First-principles data

Crystal, Symmetry, Functional, Effective mass of electrons [mₑ]
MgHg2Zn3S6, Cm, DFT-PBEsol, 0.14
ordered CsSn0.5Ge0.5FBr2, "Pm, #6", DFT (r2SCAN), 0.63
ZrSn2O6, "P-31m, #162", DFT (LDA), 0.39
ZnSiO3, "C2/m, #12", DFT (r2SCAN), 0.35